Simulation summary

Sc2AgNaTeSe3 (Pmmm, #47) was studied in r2SCAN (remark: doubtful: the cell and its end members may not have kept one structure), where its ΔH_mix relative to NaAgSc2Te4 (P4/mmm) and NaAgSc2Se4 (P4/mmm) equals 28.75 meV per atom.